Calculations on ZnCd$_3$Se$_4$ (space group P2$_1$, no. 4) with DFT-LDA yield a theoretical band gap of 0.44 eV.
Calculations on HgCd$_2$BeSe$_4$ (space group Pmm2, no. 25) with DFT-LDA yield a theoretical band gap of 0.46 eV.
With DFT (r2SCAN), we obtain for a two-dimensional crystal of MoWS$_2$Se$_2$ (under an in-plane biaxial strain of +1.6%) a theoretical band gap of 1.67 eV.
With PBE+U, we obtain for Sr2MnO4 (space group I4/mmm) a theoretical band gap of 1.01 eV.
With DFT-LDA, we obtain for NbWMo2S8 (space group P-6m2) a theoretical band gap of 0.00 eV.
With hybrid DFT (HSE06), we obtain for ScGaTe3 (space group P3m1) (on the lattice of ScInTe3) a theoretical band gap of 0.55 eV.
With DFT (PBEsol), we obtain for NiPdCoFe$_3$ (space group Amm2, no. 38) (-1.5% uniaxial strain parallel to [001]) a theoretical band gap of 0.00 eV.
Calculations on Al$_2$PAs (space group P3m1, no. 156) (lattice fixed to that of Ga$_2$PAs) with GW (G0W0@PBE) yield a theoretical band gap of 2.41 eV.
Calculations on Mg$_2$NaKAs$_2$ (space group P4mm, no. 99) with TPSS yield a theoretical band gap of 1.21 eV.
With GW (G0W0@PBE), we obtain for t-HfO$_2$ a theoretical band gap of 6.33 eV. Experiment gives HfO2 (phase not stated) a band gap of 6.0 eV (gate dielectric).
Calculations on Hf$_2$Si$_3$C$_3$Sn$_2$ (space group R3m, no. 160) (lattice fixed to that of Pb$_2$Si$_3$C$_3$Sn$_2$) with DFT-LDA yield a theoretical band gap of 0.00 eV.
With HSE06@PBE, we obtain for TaAgO$_3$ (space group Pm$\bar{3}$m, no. 221) a theoretical band gap of 3.31 eV.
Calculations on tetragonal ZrSrO$_3$ (+1.6% uniaxial strain parallel to [001]) with HSE06@PBE yield a theoretical band gap of 5.49 eV.
With DFT (PBEsol), we obtain for LuTiSeO6 (space group P312) (at 8 GPa) a theoretical band gap of 0.00 eV.
Calculations on Ge2SSe3 (space group C2) with GW (G0W0@PBE) yield a theoretical band gap of 2.71 eV.
With DFT (r2SCAN), we obtain for Sc$_2$CO (space group R$\bar{3}$m, no. 166) ((0001) biaxial strain, ε = +0.8%) (remark: doubtful: the gap is so narrow that the bands may be crossed or inverted) a theoretical band gap of 0.03 eV.